| Formula | Symmetry | Functional | Volume per atom [Å3/atom] |
|---|---|---|---|
| La2 Pd2 Rh1 Sc1 Sn3 | No. 38 | r²SCAN | 22.4 |